First-principles data

| Formula | Space group | Theory | Mean Bader charge (Sr) [e] | Mean Bader charge (Sn) [e] | Mean Bader charge (V) [e] | Mean Bader charge (O) [e] |
|---|---|---|---|---|---|---|
| SrSnV2O8 | C2/c | r2SCAN | 1.71 | 2.66 | 2.28 | -1.11 |